DFT results

According to optB88-vdW, a nanosheet of HfSSe [#10] (1 layer thick) has an ionization energy of 6.1 eV.
At the DFT (LDA) level, the (11-20) surface of zinc silicon nitride [#160] (6.1 Å slab) shows an ionization energy of 5.8 eV.
At the DFT-PBE level, a nanosheet of Sn4Se5S3 [#8] (1 layer thick) (remark: doubtful) shows an ionization energy of 6.1 eV.
According to PBE+D3(BJ), the (10-10) surface of InGaAl2O6 (indium gallium aluminum oxide) [#164] (8.2 Å slab) has an ionization energy of 6.2 eV.
According to DFT-PBEsol, a sheet of BaSr3F4I4 (remark: doubtful) has an ionization energy of 6.8 eV.
At the DFT-PBE level, the (010) surface of HfSnO4 [Cmmm] (13.8 Å film) shows an ionization energy of 7.3 eV.
At the DFT-PBEsol level, the (100) surface of YSc2InN4 [I-4m2] (11.5 Å film) shows an ionization energy of 3.8 eV.
According to PBE+D4, a nanosheet of Bi2Sb2S3Te3 has an ionization energy of 5.4 eV.